We ran GGA-PBEsol on an O-on-F substitution (O_F) (site 1 of 2) in tetragonal Li2TiF6 (P4_2/mnm) (x_O = 8.33%) and found that its net magnetic moment of the simulation cell (spin only) is 1 μB and its highest spin magnetic moment among all atomic sites is 0.708 μB.
We ran GGA-PBEsol on Ir2Ni10Cu3Au (Pmmm) and found that its E_f is 0.1 eV/atom.
We ran HSE on an In-on-Fe substitution (In_Fe) in alpha-BiFeO3 (on 1 of 8 sublattice sites) and found that its lattice parameter along the a axis is 5.617 Å, its c-axis length is 14.11 Å, its mean dopant–neighbour distance over the 6 closest atoms is 2.151 Å and its change in average atomic volume is 2.305 %.
We ran r²SCAN on a neutral La monovacancy (V_La) in tetragonal La2Rh3AuGa4 (P-4m2) (periodic cell with 30 atoms) and found that its mean radial shift ⟨Δr⟩ of the defect's first neighbours (negative if inward) is -0.043 Å and its maximum host-atom displacement is 0.186 Å.
We ran r²SCAN on Au2Cu2AlIn3Te8 (C2) and found that its V/N is 31 Å^3/atom.
When a F-on-O substitution (F_O) (site 4 of 12) in triclinic BaPdI4O12 (P1) (x_F = 4.17%) is calculated with HSE (remark: doubtful: the result may have an error that comes from the set-up or the analysis), the highest spin magnetic moment among all atomic sites is 0.156 μB.
We ran HSE on the (11-20) surface of Co4NiCu (P3m1) (6.1 Å film) (remark: doubtful: the run may have ended in a false, metastable or unconverged electronic or spin state) and found that its electron work function is 4.3 eV.
We ran r2SCAN+SOC on a neutral interstitial B atom (B_i) in rhombohedral BaAgZn2 (R-3m) (pure-element reservoirs, 32-atom supercell) and found that its formation energy E_f is 1.7 eV.
We ran r²SCAN on tetragonal ordered InP0.8Sb0.2 (I-4m2) and found that its lattice parameter along the a axis is 4.270 Å and its c-axis length is 30.12 Å.
When Cd substituting for Zn in CaZnF5 (C2/c) (1 in 4) is calculated with HSE, the substitution energy is 0.7 eV.
When the (100) surface of SrCu2Si2 (I4/mmm) (8.3 Å film) is calculated with r²SCAN, the electronic DOS in a window of about ±0.2 eV centered on the Fermi energy is 0.364 states/eV per atom.
When monoclinic MnNiSeS3 (Cm) is calculated with rev-vdW-DF2, the electronic DOS in a window of about ±0.4 eV centered on the Fermi energy is 0.492 states/eV per atom, the spin polarization near the Fermi level is -18.27 %, the highest spin magnetic moment among all atomic sites is 2.481 μB and the mixing energy relative to MnNiS4 and MnNiSe4 in the C2/m structure is 5.402 meV atom⁻¹.
When Nb12SeS3 (Fm-3) is calculated with r²SCAN, the calculated E_gap is 0.0 eV.
We ran r²SCAN on a neutral Al monovacancy (V_Al) (2-fold site) in hexagonal BaPd2Al9 (P6/mmm) (periodic cell with 24 atoms) and found that its electronic DOS in a window of about ±0.4 eV centered on the Fermi energy is 0.227 states/eV per atom.
When the (001) surface of scheelite LuNbO4 (I41/a) (10.7 Å film) is calculated with GGA-PBEsol, the VBM depth below vacuum is 7.4 eV.
We ran r²SCAN on a neutral Ba monovacancy (V_Ba) in hexagonal Ba3AlN3 (P6_3/m) (periodic cell with 42 atoms) and found that its mean radial shift ⟨Δr⟩ of the defect's first neighbours (negative if inward) is 0.214 Å and its maximum host-atom displacement is 0.333 Å.
When a neutral Ra monovacancy (V_Ra) in trigonal Ra2MnF6 (P-3m1) (periodic cell with 27 atoms) is calculated with r²SCAN (remark: doubtful: the cell's symmetry or starting geometry may have kept it from a lower structure), the calculated widest gap in the density of states around EF is 2.566 eV and the calculated energy separation between the highest filled and lowest empty states is 0.000 eV.
When a Te-on-S substitution (Te_S) (next to 2 As) in orthorhombic As2S5 (Fdd2) (x_Te = 10%) is calculated with HSE, the calculated widest gap in the density of states around EF is 2.776 eV and the calculated energy separation between the highest filled and lowest empty states is 2.776 eV. Experimentally, undoped As2S5 (amorphous) has an optical gap of 2.2 eV (optical absorption edge).
We ran HSE on a (11-20) slab of hexagonal CoPdNi2 (P-6m2) (5.1 Å thick film) (remark: doubtful: the run may have ended in a false, metastable or unconverged electronic or spin state) and found that its electron work function is 4.4 eV.
We ran HSE on a Pb-on-In substitution (Pb_In) in cubic Mg7In (Fm-3m) (on 1 of 8 sublattice sites) and found that its electronic DOS in a window of about ±0.4 eV centered on the Fermi energy is 0.364 states/eV per atom.
We ran GGA-PBEsol on a (100)-cut slab of CePd2Si2 (with a thickness of about 8 Å) and found that its electron work function is 4.0 eV.
We ran r²SCAN on a (11-20) slab of rhombohedral CoNi2Cu5 (R3m) (6.2 Å thick film) and found that its electron work function is 4.4 eV.
We ran HISS on a (100) slab of beta-PtO2 (Pnnm) (8.9 Å thick film) and found that its electron affinity is 7.0 eV.
When a Bi-on-Po substitution (Bi_Po) (6-fold site) in tetragonal RaPo3 (P4/mbm) (on 1 of 24 sublattice sites) is calculated with PET-MAD-S 1.6 (machine-learned potential), the substitution energy is 0.5 eV.
When a Fe-on-As substitution (Fe_As) in famatinite-type Cu3AsSe4 (on 1 of 4 sublattice sites) is calculated with r²SCAN, the substitution energy is -0.7 eV.
We ran HSE on hexagonal Fe3GaSn2 (P6/mmm) and found that its calculated energy separation between the highest filled and lowest empty states is 0.000 eV.
When a (100) slab of tetragonal Na2LiPSe4 (I-4) (14.2 Å thick film) is calculated with HISS, the VBM depth below vacuum is 6.6 eV.
We ran HSE on tetragonal K3NiO2 (P4_2/mnm) and found that its calculated widest gap in the density of states around EF is 2.681 eV, its calculated energy separation between the highest filled and lowest empty states is 2.681 eV and its highest spin magnetic moment among all atomic sites is 0.935 μB.
When a Sb-on-Ge substitution (Sb_Ge) (next to 6 Se) in trigonal ordered Sn0.5Ge0.5S0.5Se1.5 (P3m1) (on 1 of 6 sublattice sites) is calculated with r2SCAN+rVV10 (remark: doubtful), the net magnetic moment of the simulation cell (spin only) is 0.261 μB and the highest spin magnetic moment among all atomic sites is 0.026 μB.
We ran r²SCAN on an Ag-on-Mg substitution (Ag_Mg) in cubic Mg4Bi3 (I-43d) (x_Ag = 6.25%) and found that its electronic DOS in a window of about ±0.4 eV centered on the Fermi energy is 0.247 states/eV per atom.
We ran r2SCAN+rVV10 on a (100) slab of tetragonal Ir4Rh4Ni (I4/mmm) (8.0 Å thick film) and found that its electronic DOS in a window of about ±0.2 eV centered on the Fermi energy is 1.405 states/eV per atom.
When trigonal La3AuAl3Si2 (P31m) is calculated with HSE, the electronic DOS in a window of about ±0.4 eV centered on the Fermi energy is 0.365 states/eV per atom.